With r2SCAN with HSE06 band edges, we obtain for a substitutional O impurity at the N site (O$_\text{N}$) in In$_3$GaN$_4$ in Cm, No. 8 (lattice site 2a (0.43 0 0.1), host decomposition products as atomic reservoirs) (remark: further charges may be stable; Its formation energy is below zero at every Fermi level, so either the crystal takes up this defect in bulk, or a competing phase that would limit it isn't listed) a defect formation energy at mid-gap of -0.97 eV.
Calculations on a substitutional F impurity at the O site (F$_\text{O}$) in CaGe$_4$O$_9$ in C2, No. 5 (Wyckoff 4c, x = 0.22, y = 0.67, z = 0.4, in the chemical potential limit that most favors the defect) with r2SCAN with HSE06 band edges yield a defect formation energy at mid-gap of 0.20 eV.
With r2SCAN+rVV10 with HSE06 band edges, we obtain for Al on Sn's site in Ag2HgSnSe4 in Pmn21 (in the growth that favours it most) (remark: further charges may be stable) a defect formation energy at mid-gap of 0.42 eV.
With r2SCAN with HSE06 band edges, we obtain for a substitutional Ce impurity at the Ta site (Ce$_\text{Ta}$) in B-Ta$_2$O$_5$ in C2/c, No. 15 (at the chemical potential limit most favorable to the defect) a defect formation energy at mid-gap of 1.54 eV.
Calculations on a H interstitial defect (H$_\text{i}$) in AgBiSCl$_2$ in Cmcm, No. 63 (at the chemical potential limit most favorable to the defect) with r2SCAN with HSE06 band edges yield a defect formation energy at mid-gap of 1.17 eV.
With r2SCAN+rVV10 with HSE06 band edges, we obtain for Se on S's site in P2S7 in P21/c (site 4e at 0.03 0.65 0.82, in the growth that favours it most) (remark: further charges may be stable) a defect formation energy at mid-gap of 0.16 eV.
With r2SCAN with HSE06 band edges, we obtain for an Y vacancy (V$_\text{Y}$) in YIn$_3$S$_6$ in P2$_1$/m, No. 11 (at the chemical potential limit most favorable to the defect) (remark: further charges may be stable) a defect formation energy at mid-gap of 0.75 eV.
With r2SCAN with HSE06 band edges, we obtain for Cr on Cd's site in BeCdSi2P4 in I-4 (in the growth that favours it most) a defect formation energy at mid-gap of 0.89 eV.